* α-quartz SiO2, As_Si center, charge 0, spin 1/2, about C2 symmetry, nucleus: O with 1 Si at 1.63 Å and 1 As at 1.74 Å, 1.74 Å from the atom with the most spin, mean of 2 alike: HSE06 (remark: this charge is never the stable one) ¹⁷O principal hyperfine coupling constant (smallest in magnitude) -15.9 MHz, ¹⁷O principal hyperfine coupling constant (middle by magnitude) -16.2 MHz, largest-magnitude principal value of the ¹⁷O hyperfine tensor -38.7 MHz, core-polarization contribution to the ¹⁷O isotropic hyperfine coupling constant 5.26 MHz